First-principles data

hexagonal Br3 Cs1 V1 (space group #194) (-1.5% isotropic strain within the (0001) plane) was studied in PBEsol, where its net spin moment equals 0.60 μ_B/atom.

Rb2MnF4 (space group I4/mmm) (-0.75% biaxial strain in the (001) plane) was studied in LDA, where its net spin moment equals 0.00 μ_B/atom.

orthorhombic Ag3 Mn4 O8 (space group #59) was studied in r2SCAN, where its net spin moment equals 1.00 μ_B/atom.

tetragonal Au2 Mn1 (space group #139) (at 15 GPa) was studied in PBE, where its net spin moment equals 1.31 μ_B/atom. Experiment gives Au2 Mn1 (tetragonal, I4/mmm) at ambient pressure a saturation moment per atom of 1.13 μB (in a saturating field, field-induced ferromagnetic state, fields up to 300 kOe, pulsed-field magnetization).

Within r2SCAN, tetragonal Ag1 Cr1 F6 Fe1 (space group #102) is found to have a net spin moment of 0.78 μ_B/atom.

Within r2SCAN, orthorhombic Co2 Fe2 Mn1 O8 (space group #20) is found to have a net spin moment of 0.39 μ_B/atom.

Within PBEsol, fcc Ni is found to have a net spin moment of 0.59 μ_B/atom. As measured, it has a saturation moment per atom of 0.6 μB (fcc).

hexagonal Gd2 Ir1 Si3 (space group #191) was studied in PBE+U, where its net spin moment equals 1.78 μ_B/atom.

orthorhombic F2 Ge1 Ni2 O4 (space group #62) was studied in PBEsol, where its net spin moment equals 0.22 μ_B/atom.

D03 Fe3Si was studied in PBEsol, where its net spin moment equals 1.24 μ_B/atom. Measurements on it find a saturation moment per atom of 1.27 μB (D0_3, 6.5 K, bulk, prepared at 800 C).

Within LAK, tetragonal Dy1 N2 Y1 (space group #123) is found to have a net spin moment of 1.26 μ_B/atom.

Within PBE, orthorhombic As2 Na3 V1 (space group #72) is found to have a net spin moment of 0.00 μ_B/atom.